formula, case, functional, remark, result
"slab model of the orthorhombic Pca21 Hf0.5Zr0.5O2 (101) surface (free-standing, 8 cation layers)", "c as the polar axis, Hf layers alternating with Zr layers, each surface carrying 2 adsorbed H2O per 37 Å²", r2SCAN+rVV10, not checked against measurements; it may have no barrier to the lower form; sensitive to the arrangement of H; only metastable; the k-mesh can miss a band edge, E_ea relative to the bulk conduction-band edge (negatively polarised face) 2.42 eV
"slab model of the orthorhombic Pca21 HfO2 (111) surface (free-standing, 10 cation layers)", "P along [001], double-sided H2O adsorption (4 per face) with 1 H⁺ removed at P+ and re-adsorbed at P−, all per 45 Å² cell", r2SCAN+rVV10, not checked against measurements; some molecules are loosely bound and turn easily; sensitive to the arrangement of H; the k-mesh can miss a band edge, "electron affinity (EA) based on the bulk conduction band edge, on the face with positive polarisation charge 1.42 eV; E_ea relative to the bulk conduction-band edge (negatively polarised face) 0.10 eV"